* CaAg$_2$Se$_2$ in No. 164: DFT-r2SCAN mass density 5.925 g cm⁻³, nearest-neighbor distance averaged over all atoms 2.794 angstrom, lattice constant a 4.337 angstrom, lattice constant c 7.121 angstrom, mean bond length between the Se site and its 7 nearest neighbours 2.850 angstrom
* BaIrGe in No. 129, -3% biaxial strain parallel to (001): DFT-HSE06 lowest q = 0 optical phonon frequency ν$_{opt}$ (minus sign if imaginary) 64.15 cm^-1